Calculated properties

ScIn2AlO6 [C2/m]; HSE06; unit-cell edge length a 9.264 angstrom; unit-cell edge length b 5.454 angstrom; c-axis lattice parameter 5.163 angstrom
trigonal Ag3Au2La3 [No. 157], Cu at the Au position (CuAu), 1 in every 6 substituted; r2SCAN; ΔE_sub 1.40 eV
Pt3Cu4 [R3]; PBEsol; ΔEf -0.09 eV/atom
orthorhombic Al6Ni5Pt [No. 65], (010) surface plane, thickness t = 6.2 Å; HISS (remark: doubtful: it includes the strain energy of another functional's geometry); surface energy γ 1.85 J/m^2
hexagonal In3RhIr2Ti3 [No. 189]; HSE06; cell volume per atom 16.7 Å³ per atom
tetragonal gallium phosphide (GaP) [No. 136], Se at the P position (SeP), 1 in every 16 substituted; PET-OMat-S (machine-learned potential); ΔE_sub 0.05 eV
AgIn3 [P-6m2], (11-20) surface, 9.7 Å film; PBEsol (remark: doubtful: the cells may differ in a second way, such as a distortion that only some of them made, so their differences needn't come from the stated change); electron work function 3.95 eV
AuPS2, neutral S antisite on the P site (SP) in a sheet, 32-atom supercell; MS0; net spin magnetisation per cell 1 μ_B; maximum local spin moment 0.119 μ_B